When Y adsorbed on free-standing single-layer 2H-MoSe2 is calculated with DFT-HSE06 (remark: the same atoms are lower as another defect; such sites, shapes and spins missed their lab check), the Y atom height h relative to the outer atomic plane of the sheet at charge -1 is 1.89 Å and the atomic charge of Y by Bader partitioning, total charge -1 is 1.11 e.